[PBEsol on HSE06 geometries] alpha-quartz SiO2 (P3221), Cu on Si's site, charge +1, spin 2, about C2 symmetry, nucleus: O with 1 Si at 1.65 Å and 1 Cu at 1.74 Å, 1.74 Å from the atom with the most spin, mean of 2 alike (remark: a lower, rearranged state exists): Fermi contact hyperfine coupling a_iso of ¹⁷O = -8.87 MHz, uniaxial hyperfine constant b of the oxygen-17 nucleus (A∥ = a + 2b) = -4.64 MHz, electric quadrupole interaction constant eQV_zz/h of O-17 = 1.97 MHz, site spin magnetisation (Voronoi-cell integration) = 0.444 electrons
[r²SCAN+rVV10] bare TiN(100), reaction Ru(EtCp)2 → C14H17Ru* + H* (by C-H scission, on the surface's metal atoms; Ru(EtCp)2 = bis(ethylcyclopentadienyl)ruthenium) at a full inhibitor layer of 1,3-dimethylimidazol-2-ylidene (bound by IMe → C5H7N2* + ½ H2; 3.4 per nm²), 1.78 nm² cell: C–H distance between the reacting atoms in the transition state = 1.47 Å, H–Ti distance between the reacting atoms in the transition state = 2.60 Å, C–Ti distance between the reacting atoms in the transition state = 2.45 Å
[r²SCAN with HSE06 band edges + a hydrogenic model with r²SCAN's band mass] zinc-blende GeSi (F-43m), Cu on Ge's site (remark: less sure for a partly filled d or f shell; may be too deep; this method missed its lab check): (0/-) CTL above the VBM = 0.03 eV, (0/-) CTL below the CBM = 1.06 eV
[DFT-PBEsol] perovskite SrTiO3 with 1 Ba for Sr in 4 formula units, (001) film at +2% biaxial strain, space group Pm, pseudocubic axes a ≤ b, single domain at 0 K and fixed strain (remark: the same calculation in r2SCAN+rVV10 missed its lab check; functionals give different space groups; for one orientation of the dopants; the cell is polar, so this may be a frozen ferroelectric's response; omits the quantum motion that keeps real SrTiO3 non-polar): static relative permittivity εr (lowest principal value) = 35.4, intermediate principal static relative permittivity = 73.6, maximum static dielectric eigenvalue ε_max = 104
[PBEsol ΔSCF on r²SCAN+rVV10 geometries] bare RuAl(110), C atom (bonded to 3 H and C; one of 2 alike) of intact adsorbed AlMe2(OiPr), coverage 1.00 per nm² (remark: not checked against measurements; at best metastable, as a reacted form is lower): core-level C 1s binding-energy shift (relative to C bonded to 3 H and C in gaseous AlMe2(OiPr), after adding the adsorbate-free surface's work function) = -0.92 eV
[optB88-vdW//rev-vdW-DF2] SiCl* + H* → HCl* + Si* on tetragonal MoSi₂ (112), Si-terminated surface (remark: the same calculation in rev-vdW-DF2 missed its lab check; the surface itself rearranges): Ea relative to separately adsorbed reactants = 1.54 eV
[PBEsol + Boltzmann transport with a constant relaxation time] KSn2 (P63/mmc), r2SCAN structure (remark: the same calculation in r2SCAN missed its lab check on Hall coefficients for a constant mean free path): ordinary Hall coefficient for B ∥ a and ωcτ ≪ 1 at 295 K (RH < 0 for electrons) = 0.568 ×10⁻¹⁰ m³/C, low-field ordinary RH (295 K, H ∥ c) = -4.14 ×10⁻¹⁰ m³/C, ordinary RH at 295 K (low-field limit, directional average, negative if electron-like) = -1.00 ×10⁻¹⁰ m³/C
[DFT-r2SCAN] corundum (Al₂O₃), Hg replacing Al, energetically preferred configuration in each charge state (remark: the supercell may bias an open shell's anisotropy; not checked against measurements): biaxial strain coefficient of the formation energy ((001) plane, tensile strain positive) in charge state +1, Fermi energy at the valence-band maximum = -249 meV/%, first derivative of the defect formation energy with respect to tensile strain, [100] uniaxial stress, q = +1, Fermi level pinned at the top of the valence band = -88 meV/%
[r²SCAN+rVV10] Si_ad on free-standing ML 2H-MoTe₂ (remark: the same atoms are lower as another defect; not checked against measurements): binding energy of the free neutral atom to the sheet (positive if bound) = 1.40 eV
[RPBE on rescaled PBEsol geometries] NiAl (Pm-3m), (5 -1 1) surface, unreconstructed, vicinal to Al-ended (100), second lowest-energy edge termination in PBEsol at midway chemical potentials, whose least coordinated atom is Al with 6 neighbours, stoichiometric (remark: not checked against measurements): work function = 3.90 eV
[r²SCAN+rVV10] EtSH adsorbed on β-Si3N4(0001) with 6.0 NH2 and 6.0 NH per nm², undissociated, 0.67 molecules/nm²: shortest adsorbate-surface S(ads)···H(surf) contact (non-bonded) = 2.86 Å
[r²SCAN-D4//ωB97X-D3(BJ)] gas-phase dissociative ionization e⁻ + Zr(NCO)(OMe)3 → Zr(NCO)(OMe)2 + OCH3⁺ (rearranged) + 2 e⁻ (remark: not checked against measurements): 0 K thermochemical limit for the reaction = 12.13 eV
[ωB97M-V//ωB97X-D3(BJ)] product adduct of the vapor-phase abstraction step TiBr₄ + CH₃ → TiBr₃ + CH₃Br, calculated as a doublet (remark: not checked against measurements): ΔH(298 K) relative to separated reactants = -79.1 kJ mol⁻¹
[LAK on r²SCAN geometries] low-density amorphous InGaZnO₄ (5.24 g/cm³), O atom (bonded to 1 In and 3 Zn at 2.05 to 2.09 Å), melt-quench model no. 4, without defects (remark: such values missed their lab check; a learned potential made the glass; the sign means little, as η is near 1): ¹⁷O quadrupolar coupling constant C_Q = -2.67 MHz
[PBEsol ΔSCF on r²SCAN geometries] monoclinic HfO2 (P21/c), interstitial Ni, charge +2, atom: O with 1 Ni at 1.85 Å and 3 Hf at 2.14 to 2.20 Å, 1.9 Å from the defect (remark: such values missed their lab check): O 1s BE shift referenced to the same crystallographic site in the pristine host = 1.19 eV, O 1s XPS chemical shift vs. the mean of all oxygen sites in the defect-free crystal = 0.95 eV
[PBE0-D3(BJ)] gaseous AuCl(PF3): permanent dipole moment = 4.15 D, orbital energy of the HOMO = -8.21 eV, theoretical HOMO-LUMO energy gap = 6.49 eV, ZPE = 31.7 kJ mol⁻¹, absolute entropy at 298 K (standard state) = 365 J/(mol K), harmonic wavenumber of the strongest infrared band = 931 1/cm